Simulation summary

* wurtzite zinc monoxide (P6_3mc, No. 186), Sb(Zn) defect, charge +2, spin 1/2, about C3v symmetry, nucleus: Zn with 4 O at 1.96 to 2.05 Å, 5.16 Å from the atom with the most spin: r2SCAN on HSE06 geometries (remark: this charge is never the stable one; the isotropic part lacks core polarization) isotropic ⁶⁷Zn hyperfine coupling a 2.46 MHz, axial ⁶⁷Zn hyperfine coupling b (A∥ = a + 2b) 0.30 MHz